Within r2SCAN ΔSCF on r2SCAN+rVV10 geometries, an O atom (in ClMoO2; bonded to Mo, and to La of the surface; one of 2 alike) of the adsorbed product of the step MoO2Cl2 → MoO2Cl* + Cl* on clean (0001) surface of hexagonal La2O3 (areal coverage of 0.83 per square nanometer) (remark: its lab check passed, but had no case like this; the substrate's O line converged slowly; the product may have lower forms; a little less sure, as it converged slowly) is found to have a ΔBE(O 1s) vs. the substrate peak of 1.18 eV and a ΔBE_final(O 1s) vs. substrate peak of 0.16 eV.
Within B2GP-PLYP-D3(BJ)//ωB97X-D3(BJ), the gas-phase dissociative electron attachment e⁻ + SnHEt → SnEt + H⁻ (remark: not checked against measurements) is found to have a thermochemical threshold at 0 K of 2.01 eV.
Within ωB97X-D3(BJ), gaseous GeCl3(SMe)⁺ (doublet, cation of: trichloro(methanethiolato)germane) is found to have a max. bond angle Cl-Ge-S of 104 °.
Within scalar-relativistic r2SCAN, the Ne–Ge pair (neutral atoms, isolated) (lowest of the calculated electronic states) is found to have an ε_HOMO(R = 0.45 Å) of -4.80 eV, an ε_HOMO(R = 0.5 Å) of -4.30 eV, an ε_HOMO(R = 0.6 Å) of -4.45 eV, an ε_HOMO(R = 0.7 Å) of -4.11 eV, an ε_HOMO(R = 0.8 Å) of -4.45 eV and an ε_HOMO(R = 0.9 Å) of -4.11 eV.